compound  case  theory  remark  segregation energy from a substitutional site in bulk Mo (negative if bound) [eV]
Nb solute atom in the [001]-tilt Σ5 (310) symmetric grain boundary of bcc Mo  segregation site: most compressed Mo, boundary area per solute atom = 0.78 nm²  r2SCAN  this method missed its lab check  0.05